Computed values

| Formula | Space group | System | Method | Remark | Result |
|---|---|---|---|---|---|
| PZr | P6<sub>3</sub>/mmc, hexagonal | - | PET-OMat-S (machine-learned potential) | - | lowest optical phonon at the zone centre (negative if imaginary) 150.2 cm⁻¹ |
| Mg<sub>2</sub>O<sub>4</sub>Sn | Cmc2<sub>1</sub>, orthorhombic | - | rSCAN | doubtful: it includes the strain energy of another functional's geometry | formation energy -2.5 eV/atom |
| PSc<sub>3</sub>Se<sub>2</sub> | C2/c, monoclinic | on the lattice of Sc3PS2 | DFT-r2SCAN | - | density of states within about 0.4 eV of the Fermi level 0.388 states/eV per atom |
| CuKS<sub>3</sub>U | Cmcm, orthorhombic | +0.5% uniaxial strain along [001] | PBEsol+SOC | - | net magnetic moment 0.3 μB/atom |